Computed values

formula	case	functional	remark	log10 of the rate of crossing the barrier in s⁻¹ (from the gas at 1 Torr, per free site, 100 °C)	log10 of the rate of crossing the barrier in s⁻¹ (from the gas at 1 Torr, per free site, 200 °C)	log10 of the rate of crossing the barrier in s⁻¹ (from the gas at 1 Torr, per free site, 300 °C)	log10 of the rate of crossing the barrier in s⁻¹ (from the gas at 1 Torr, per free site, 400 °C)	log10 of the rate constant of crossing the barrier in s⁻¹ (from the adsorbed state, 100 °C)	log10 of the rate constant of crossing the barrier in s⁻¹ (from the adsorbed state, 200 °C)
(101) face of α-cristobalite (SiO2) bearing 4.9 single silanols (≡Si–OH) per square nanometre	reaction O-SiH3* + HCOOH → O-SiH2(O2CH)* + H2 (co-reactant's ligand exchange; following O-H* + SiH3(NiPr2) → O-SiH3* + HNiPr2; the grafted Si is bonded to one O of the surface), 1.63 nm² supercell	transition-state theory on HSE06-D3(BJ)//r2SCAN+rVV10 with a CCSD(T) cluster correction	r2SCAN+rVV10 missed its lab check on barriers	-10.3	-8.2	-6.7	-5.7	-8.5	-4.3